trigonal Se (selenium) [P3121]
functional: PBE+D3
bulk modulus: 20 GPa
measured: bulk modulus 9.1 GPa (hexagonal, 298 K)

rhombohedral ordered ZnS0.5Se0.5 [R3m]
functional: PBE+D3(BJ)
bulk modulus: 69 GPa